C10H12Br2CuN4O2 in P-1 (at 4 GPa) was studied in r2SCAN+D3(BJ)-ATM, where its net spin moment equals 0.03 Bohr magnetons per atom.